Crystal  System  Functional  Remark  Result
4H-SiC(000-1) slab whose top-layer C atoms are each capped with a single H  etch step (*Si)3CH + H2O(g) → (*Si)3C(OH) + H2(g) (H2O replacing H), computational cell spanning 0.98 nm² in the surface plane  r2SCAN+rVV10  on the hexagonally stacked one of this polytype's two terraces  C-O distance at the transition state (a bond that the reaction forms) 2.19 Å; H-H distance at the transition state (a bond that the reaction forms) 1.18 Å; scissile O–H bond length in the transition structure 1.06 Å; scissile C–H bond length in the transition structure 2.28 Å; lower-bound value of the transition structure's imaginary frequency 493 cm-1
alpha-cristobalite SiO2 (101) surface, single silanol coverage 4.9 /nm²  reaction O-Sn(NMe2)3* + O3 → O-Sn(NMe2)2(NMeCH2-OOOH)* (oxidant's insertion; following O-H* + Sn(NMe2)4 → O-Sn(NMe2)3* + HNMe2; the grafted Sn is bonded to one O of the surface), cell cross-section 1.63 nm² parallel to the surface  r2SCAN+rVV10  -  transition-state interatomic distance of the C–O bond made in the reaction 3.56 Å; transition-state interatomic distance of the H–O bond made in the reaction 1.34 Å; d(C–H) at the TS (bond cleaved) 1.28 Å; lower bound on the imaginary mode frequency at the first-order saddle point 633 cm-1
amorphous MoO3 with 4.1 OH per nm² (a model of molybdenum's native oxide)  reaction hexyne → C6H10* (in which its C bonds to the surface's O; hexyne = 3-hexyne), 1.46 nm² cell  r2SCAN+rVV10  one patch of a glass that a learned potential made  C-O distance at the transition state (a bond that the reaction forms, shorter of two) 1.79 Å; C-O distance at the transition state (a bond that the reaction forms, longer of two) 2.25 Å; minimum possible magnitude of the transition state's imaginary frequency 394 cm-1
hydroxylated anatase TiO2(001), with 4.7 terminal OH per nm²  reaction O-Ti(OiPr)3* + O3 → O-Ti(OiPr)2(OCMe2-OOOH)* (oxidant's insertion; following O-H* + Ti(OiPr)4 → O-Ti(OiPr)3* + iPrOH; the grafted Ti is bonded to one O and one OH of the surface), 1.28 nm² cell  r2SCAN+rVV10  -  transition-state interatomic distance of the C–O bond made in the reaction 3.73 Å; transition-state interatomic distance of the H–O bond made in the reaction 1.42 Å; d(C–H) at the TS (bond cleaved) 1.21 Å; lower bound on the imaginary mode frequency at the first-order saddle point 181 cm-1